When gaseous SnCl(OH) (name: chloro(hydroxo)tin) is calculated with ωB97M-V without VV10//ωB97X-D3(BJ), the dipole moment is 1.90 D. When gaseous NbCl3 (name: niobium trichloride) is calculated with ωB97M-V without VV10//ωB97X-D3(BJ), the dipole moment is 0.95 D.